Simulation summary

Ti7Rh6 in R-3m by MACE-MPA-0 (machine-learned potential) => GH 54.37 GPa, Young's modulus (Voigt–Reuss–Hill average) 147.5 GPa, C11 266.8 GPa, C12 100.1 GPa, C13 136.7 GPa, C33 259.8 GPa
PtAl4Si in P4/mmm by DFT-LDA => cell volume per atom 17 Å³/atom
La2FeScSe6 in Fm-3m, at 1 GPa by r2SCAN meta-GGA => density of electronic states g(E) within roughly 0.2 eV on either side of the Fermi level 0.545 states/eV per atom, near-EF spin polarization -89.32 %, maximum spin magnetic moment on a single atom 0.974 μB
TiRuPd2Si5 in P3m1 by r²SCAN-L => density of electronic states g(E) within roughly 0.2 eV on either side of the Fermi level 0.402 states/eV per atom
C2H7ClN4O4Se in P-1 by r²SCAN+D3(BJ) => cell volume per atom 11 Å³/atom
BaLaFeO4 in I4mm by r2SCAN meta-GGA => lattice parameter a 3.912 Å, lattice constant c 13.47 Å, mass density 6.382 g cm⁻³, mean nearest-neighbour (NN) spacing 2.136 Å
Mn2AlGaN in P4/mmm by PBEsol+DMFT => maximum PM-phase persistent d-shell moment 2.256 μB, largest instantaneous d-shell magnetic moment 2.797 μB
AuGe4BiSb4 in P2, 3 GPa by DFT-LDA => density of electronic states g(E) within roughly 0.2 eV on either side of the Fermi level 0.451 states/eV per atom
Sn4PbSi3 in Amm2 by MACE-MPA-0 (machine-learned potential) => GH 9.73 GPa, Young's modulus (Voigt–Reuss–Hill average) 27.12 GPa, Poisson's ratio (Voigt–Reuss–Hill average) 0.394, polycrystalline longitudinal elastic wave velocity vl 3.231 km/s, aggregate shear-wave velocity VS 1.351 km/s, Debye temperature (elastic) 146.7 K
HfGa2-type TiAl2 by DFT-LDA => density of electronic states g(E) within roughly 0.4 eV on either side of the Fermi level 0.462 states/eV per atom
dehydroxylated pyrophyllite (Al2Si4O11) by HSE06+BSE => Eb (lowest direct exciton) 1.286 eV, lowest optically allowed excitonic transition energy 4.867 eV, refractive index at 589 nm including excitonic effects 1.563
Sc2S in P63mc, 1 GPa by MACE-MPA-0 (machine-learned potential) => cell volume per atom 21 Å³/atom